Task: estimate the r2SCAN+rVV10 result for the C20H26MnN4O12S2(1-10) surface (P-1) (H (out of MnC2H4N2O4) termination above C (out of C4O), HN (out of H2N), C (out of CH2), H (out of HO2), C (out of CH) and CH and, on the other side, H2O (out of CH2O) termination above 2 O (out of HO2), 2 H, H, 2 H (out of CH2), H (out of H2N), C3O (out of C4O), CS, MnC2H3N2O4 (out of MnC2H4N2O4) and CS).
Answer: surface energy averaged over both terminations 0.27 J m⁻², occupied surface-state energy referenced to the valence band top 0.11 eV, E_CBM − ESS (lowest unoccupied surface state) 0.14 eV and average isotropic surface stress (positive = tensile) 0.3 N/m

Task: estimate the r2SCAN+U result for the (100) surface plane of strontium iron niobium oxide (Sr2FeNbO6) (Fm-3m) (FeNbO4 termination above Sr2O2 and, on the other side, Sr2O2 termination above FeNbO4).
Answer: surface energy averaged over both terminations 1.23 J m⁻², occupied surface-state energy referenced to the valence band top 0.64 eV and average isotropic surface stress (positive = tensile) 2.0 N/m

Task: estimate the r2SCAN meta-GGA result for the (130) surface of BiTi8O7 (Cmmm) (ending in Bi over O and, on the other side, ending in O over Ti).
Answer: surface energy averaged over both terminations 1.48 J m⁻² and average isotropic surface stress (positive = tensile) 0.7 N/m

Q: What does r2SCAN meta-GGA give for the (10-10) surface plane of lanthanum ruthenium silicide (LaRu3Si2) (P6/mmm) (Si termination above 2 Ru and, on the other side, LaRu termination above Si)?
A: The surface energy averaged over both terminations is 2.20 J m⁻² and the average isotropic surface stress (positive = tensile) is 0.7 N/m.

Task: estimate the r2SCAN meta-GGA result for the (111) surface plane of scandium zirconium nitride (ScZr3N) (Pm-3m) (N termination above ScZr3 and, on the other side, ScZr3 termination above N).
Answer: surface energy averaged over both terminations 1.74 J m⁻² and average isotropic surface stress (positive = tensile) -1.8 N/m

Q: What does r2SCAN meta-GGA give for the (010) surface plane of lanthanum nickel silicide (LaNiSi2) (Cmcm) (Ni termination above 2 Si and, on the other side, La termination above Si)?
A: The surface energy averaged over both terminations is 1.76 J m⁻² and the average isotropic surface stress (positive = tensile) is 1.8 N/m.

Q: What does r2SCAN meta-GGA give for the intermetallic ErPtBi(111) surface (F-43m) (Bi termination above Pt and, on the other side, Er termination above Pt)?
A: The surface energy averaged over both terminations is 1.35 J m⁻² and the average isotropic surface stress (positive = tensile) is 1.2 N/m.

Task: estimate the r2SCAN meta-GGA result for the B2 AuSc(111) surface (Au termination above Sc and, on the other side, Sc termination above Au).
Answer: surface energy averaged over both terminations 1.36 J m⁻² and average isotropic surface stress (positive = tensile) 1.5 N/m

Q: What does r2SCAN meta-GGA give for the (001) surface of Ca2Ag3Au (Cm) (ending in Ag over CaAg and, on the other side, ending in Ag over CaAu)?
A: The surface energy averaged over both terminations is 0.77 J m⁻² and the average isotropic surface stress (positive = tensile) is 0.4 N/m.

Q: What does r2SCAN meta-GGA give for the intermetallic LuAgPb(11-21) surface (P-62m) (AgPb termination above Lu and, on the other side, 2 Pb termination above 2 Lu)?
A: The surface energy averaged over both terminations is 0.95 J m⁻² and the average isotropic surface stress (positive = tensile) is 0.9 N/m.

Task: estimate the r2SCAN meta-GGA result for the intermetallic YFeRh4Ga2(100) surface (P4/mmm) (FeRh2Ga termination above YRh2Ga and, on the other side, YRh2Ga termination above FeRh2Ga).
Answer: surface energy averaged over both terminations 1.74 J m⁻² and average isotropic surface stress (positive = tensile) 4.0 N/m

Q: What does r2SCAN+U give for the (011) surface plane of silver nickel gallium fluoride (Ag2NiGaF7) (Imma) (F (out of 3 F) termination above F, 2 F, AgNi2Ga, 2 F, F, 3 F and F and, on the other side, 2 F (out of 3 F) termination above F)?
A: The surface energy averaged over both terminations is 0.54 J m⁻², the E_CBM − ESS (lowest unoccupied surface state) is 0.12 eV and the average isotropic surface stress (positive = tensile) is 1.3 N/m.

Q: What does r2SCAN meta-GGA give for the double perovskite IrNd2NaO6(001) surface (NdO termination above NdO and, on the other side, 2 O termination above NaIr)?
A: The surface energy averaged over both terminations is 1.41 J m⁻² and the average isotropic surface stress (positive = tensile) is 0.2 N/m.

Q: What does r2SCAN+U give for the BiCr3B4O12(11-23) surface (R32) (O (out of BO) termination above a half-occupied layer of O and Cr and, on the other side, 2 O termination above a half-occupied layer of O, B (out of BO) and 2 Cr)?
A: The surface energy averaged over both terminations is 1.26 J m⁻², the occupied surface-state energy referenced to the valence band top is 0.35 eV, the E_CBM − ESS (lowest unoccupied surface state) is 1.19 eV and the average isotropic surface stress (positive = tensile) is 0.7 N/m.

Task: estimate the r2SCAN meta-GGA result for the (110) surface of Ti3VN4 (Pm-3m) (ending in Ti2N2 over TiVN2 and, on the other side, ending in TiVN2 over Ti2N2).
Answer: surface energy averaged over both terminations 2.96 J m⁻² and average isotropic surface stress (positive = tensile) 1.8 N/m

Task: estimate the r2SCAN meta-GGA result for the SnNb2C MAX phase(10-11) surface (Sn termination above Nb and C and, on the other side, Nb termination above C).
Answer: surface energy averaged over both terminations 1.78 J m⁻² and average isotropic surface stress (positive = tensile) 2.5 N/m

Q: What does r2SCAN meta-GGA give for the Fe2P-type Pt2Ge(11-21) surface (2 Ge termination above 2 Pt and, on the other side, Ge termination above Pt)?
A: The surface energy averaged over both terminations is 1.22 J m⁻² and the average isotropic surface stress (positive = tensile) is 3.2 N/m.

Task: estimate the r2SCAN meta-GGA result for the intermetallic Zr3Pd2PtIn3(11-21) surface (P-62m) (a half-occupied layer of Pt termination above In and, on the other side, a half-occupied layer of Pt termination above 2 Pd).
Answer: surface energy averaged over both terminations 1.52 J m⁻² and average isotropic surface stress (positive = tensile) 1.6 N/m

Q: What does r2SCAN+rVV10 give for the (103) surface plane of calcium bismuth oxide (Ca10Bi4O3) (I4/mmm) (CaO termination above Ca and Ca and, on the other side, Bi termination above Ca)?
A: The surface energy averaged over both terminations is 0.62 J m⁻² and the average isotropic surface stress (positive = tensile) is 1.0 N/m.

Q: What does r2SCAN meta-GGA give for the (111) surface of Sc3InO (Pm-3m) (ending in O over Sc3In and, on the other side, ending in Sc3In over O)?
A: The surface energy averaged over both terminations is 1.26 J m⁻² and the average isotropic surface stress (positive = tensile) is 0.7 N/m.

Q: What does r2SCAN+rVV10 give for the (101) surface plane of lanthanum antimonide (La2Sb) (I4/mmm) (La termination above La and Sb and, on the other side, La termination above Sb)?
A: The surface energy averaged over both terminations is 1.07 J m⁻² and the average isotropic surface stress (positive = tensile) is 1.2 N/m.

Q: What does r2SCAN meta-GGA give for the (10-10) surface plane of tantalum nitride (Ta5N6) (P63/mcm) (Ta2N2 termination above Ta2N2 and, on the other side, TaN2 termination above Ta2N2)?
A: The surface energy averaged over both terminations is 2.65 J m⁻² and the average isotropic surface stress (positive = tensile) is 0.7 N/m.

Q: What does r2SCAN+rVV10 give for the ordered Mg0.8Zn0.2Se(01-120) surface (R3m) (Mg4ZnSe5 termination above Mg4ZnSe5)?
A: The surface energy averaged over both terminations is 0.61 J m⁻² and the average isotropic surface stress (positive = tensile) is 0.2 N/m.

Q: What does r2SCAN meta-GGA give for the CuK2P4O12(10-1) surface (Cc) (O termination above O (out of PO2), K, PO (out of KPO2), PO (out of PO2) and O and, on the other side, O (out of PO2) termination above KO (out of KPO2), PO, PO (out of PO2) and O)?
A: The surface energy averaged over both terminations is 0.43 J m⁻² and the average isotropic surface stress (positive = tensile) is 0.0 N/m.

Task: estimate the r2SCAN+rVV10 result for the (011) surface plane of barium arsenide (BaAs2) (Pc) (As termination above Ba and, on the other side, As termination above As).
Answer: surface energy averaged over both terminations 0.65 J m⁻² and average isotropic surface stress (positive = tensile) 0.5 N/m

Task: estimate the r2SCAN meta-GGA result for the intermetallic Sc6MgIn(001) surface (P4/mmm) (ScMg termination above 2 Sc and, on the other side, 2 Sc termination above ScIn).
Answer: surface energy averaged over both terminations 1.14 J m⁻² and average isotropic surface stress (positive = tensile) 0.4 N/m

Task: estimate the r2SCAN meta-GGA result for the RhPS(001) surface (Pca21) (P termination above Rh and, on the other side, S termination above Rh).
Answer: surface energy averaged over both terminations 1.44 J m⁻² and average isotropic surface stress (positive = tensile) 0.3 N/m

Task: estimate the r2SCAN meta-GGA result for the (11-1) surface plane of calcium lanthanum silicide (Ca3La2Si4) (P21/c) (2 Ca termination above La and, on the other side, La termination above CaLaSi2).
Answer: surface energy averaged over both terminations 1.00 J m⁻² and average isotropic surface stress (positive = tensile) 0.7 N/m

Task: estimate the r2SCAN meta-GGA result for the (100) surface plane of yttrium manganese zinc carbide (Y2MnZnC) (P4/mmm) (YMnC termination above YZn and, on the other side, YZn termination above YMnC).
Answer: surface energy averaged over both terminations 1.18 J m⁻² and average isotropic surface stress (positive = tensile) 1.2 N/m

Task: estimate the r2SCAN meta-GGA result for the (100) surface of antiperovskite Mn3PdN (Pm-3m) (ending in Mn2N over MnPd and, on the other side, ending in MnPd over Mn2N).
Answer: surface energy averaged over both terminations 1.39 J m⁻² and average isotropic surface stress (positive = tensile) 2.3 N/m

Task: estimate the r2SCAN meta-GGA result for the Ti5Si2C3 MAX phase(0001) surface (Ti termination above C and, on the other side, Si termination above Ti and C).
Answer: surface energy averaged over both terminations 2.81 J m⁻² and average isotropic surface stress (positive = tensile) 0.4 N/m

Q: What does r2SCAN meta-GGA give for the Ga3Ca3Ge3O14(10-11) surface (P321) (Ca termination above 2 O and, on the other side, O termination above Ga)?
A: The surface energy averaged over both terminations is 0.88 J m⁻² and the average isotropic surface stress (positive = tensile) is 0.9 N/m.